When the reactant complex of the gas-phase oxidative addition RhCp + PH3 → RhH(PH2)Cp (triplet) is calculated with PW6B95-D3(BJ)//ωB97X-D3(BJ) (remark: not checked against measurements), the enthalpy at 298 K relative to the separated reactants is -145.5 kJ/mol.
When an intermediate of the gas-phase ligand exchange Ir(hfac)(CO)2 + AlCl3 → IrCl(CO)2 + Al(hfac)Cl2 (singlet, with both the old and the new bonds; hfac: hexafluoroacetylacetonate) is calculated with ωB97M-V//ωB97X-D3(BJ) (remark: not checked against measurements), the enthalpy at 298 K relative to the separated reactants is -98.0 kJ/mol.
We ran r²SCAN-D4//ωB97X-D3(BJ) on the reactant complex of the gas-phase oxidative addition Ir(acac)(CO) + H2S → IrH(acac)(SH)(CO) (singlet; acac: acetylacetonate) (remark: not checked against measurements) and found that its enthalpy at 298 K relative to the separated reactants is -186.2 kJ/mol.
We ran ωB97M-V//ωB97X-D3(BJ) on the reactant complex of the gas-phase abstraction Co(EtCp)2 + OH → Co(cyclo[C(CHCH3)CHCHCHCH])(EtCp) + H2O (triplet) (remark: not checked against measurements) and found that its enthalpy at 298 K relative to the separated reactants is -123.6 kJ/mol.
When the reactant complex of the gas-phase oxidative addition RhCl(CO) + H2S → RhH(SH)Cl(CO) (triplet) is calculated with PBE0-D3(BJ)//ωB97X-D3(BJ) (remark: not checked against measurements), the enthalpy at 298 K relative to the separated reactants is -67.7 kJ/mol.
When the pre-reaction complex of the gas-phase protolysis AlCl₃ + HBr → AlBrCl₂ + HCl (singlet) is calculated with r²SCAN-D4//ωB97X-D3(BJ) (remark: not checked against measurements), the enthalpy at 298 K relative to the separated reactants is -34.8 kJ/mol.
When the reactant complex of the gas-phase abstraction Pt(MeCp)(CH3)3 + Br → Pt(MeCp)(CH2)(CH3)2 + HBr (doublet) is calculated with PW6B95-D3(BJ)//ωB97X-D3(BJ) (remark: not checked against measurements), the enthalpy at 298 K relative to the separated reactants is -73.1 kJ/mol.
We ran r²SCAN-D4//ωB97X-D3(BJ) on the reactant complex (RC) for the abstraction Ti(CH₃)Cl₃(g) + CH₃(g) → Ti(CH₂)Cl₃(g) + CH₄(g) (doublet) (remark: not checked against measurements) and found that its enthalpy at 298 K relative to the separated reactants is -2.4 kJ/mol.
When the product complex of the gas-phase protolysis Rh(CH2CHCHCH2)Cp + PH3 → Rh(CH2CHCHCH2)(PH2) + CpH (singlet) is calculated with PW6B95-D3(BJ)//ωB97X-D3(BJ) (remark: not checked against measurements), the enthalpy at 298 K relative to the separated reactants is 35.4 kJ/mol.
We ran ωB97M-V//ωB97X-D3(BJ) on a gas-phase ligand-exchange intermediate (reactants WBr₅ + BCl₃, products WBr₄Cl + BBrCl₂) (doublet, with both the old and the new bonds) (remark: not checked against measurements; strong spin-orbit coupling is left out) and found that its enthalpy at 298 K relative to the separated reactants is 0.6 kJ/mol.
When the post-reaction complex of the ligand exchange Nb(CH₃)₃Cl₂ + Zn(C₂H₅)₂ → Nb(C₂H₅)(CH₃)₃Cl + Zn(C₂H₅)Cl in the gas phase (singlet) is calculated with PW6B95-D3(BJ)//ωB97X-D3(BJ) (remark: not checked against measurements), the enthalpy at 298 K relative to the separated reactants is -39.2 kJ/mol.
When the post-reaction complex of the ligand exchange MoI₄ + Zn(C₂H₅)₂ → Mo(C₂H₅)I₃ + Zn(C₂H₅)I in the gas phase (triplet) is calculated with r²SCAN-D4//ωB97X-D3(BJ) (remark: not checked against measurements), the enthalpy at 298 K relative to the separated reactants is -113.8 kJ/mol.
We ran PBE0-D3(BJ)//ωB97X-D3(BJ) on the reactant complex of the gas-phase ligand exchange Mo(CH2CHCH2)4 + Al(CH3)3 → Mo(CH2CHCH2)3(CH3) + Al(CH2CHCH2)(CH3)2 (singlet) (remark: not checked against measurements) and found that its enthalpy at 298 K relative to the separated reactants is -36.2 kJ/mol.
When the product complex of the gas-phase ligand exchange MoO2(acac)2 + Al(CH3)3 → MoO2(acac)(CH3) + Al(acac)(CH3)2 (singlet; acac: acetylacetonate) is calculated with PBE0-D3(BJ)//ωB97X-D3(BJ) (remark: not checked against measurements), the enthalpy at 298 K relative to the separated reactants is -169.4 kJ/mol.
When the reactant complex of the gas-phase ligand exchange Sc(N(CH3)2)3 + Si2H6 → ScH(N(CH3)2)2 + CH3N(CH3)SiH2SiH3 (singlet) is calculated with PBE0-D3(BJ)//ωB97X-D3(BJ) (remark: not checked against measurements), the enthalpy at 298 K relative to the separated reactants is -39.7 kJ/mol.
We ran ωB97M-V//ωB97X-D3(BJ) on the post-reaction complex of the ligand exchange SiCl₂(CH₃)₂ + Al(CH₃)₃ → SiCl(CH₃)₃ + Al(CH₃)₂Cl in the gas phase (singlet) (remark: not checked against measurements) and found that its enthalpy at 298 K relative to the separated reactants is -121.9 kJ/mol.